DFT results

At the r2SCAN+rVV10 level, the reaction [C2H3O2]* + Ru(acac)3 → acac* + [C2H3O2]Ru(acac)2 (Ru(acac)3 = tris(acetylacetonato)ruthenium) at a full inhibitor layer of acetic acid (bound by AcOH + OH* → C2H3O2* + H2O; 3.4 per nm²), less one molecule per cell, on amorphous SiO$_2$ with 4.1×10¹⁴ OH/cm² (1.45 nm² cell) (remark: one patch of a glass that a learned potential made; the slab has a lower form) shows a TS Ru–O distance (reacting, shortest of 3) of 2.08 Å, a longest reacting Ru–O bond distance in the transition-state structure, of 3 of 3.06 Å, a shorter reacting O-Si distance at the transition state of 1.68 Å and a longer reacting O-Si distance at the transition state of 2.28 Å.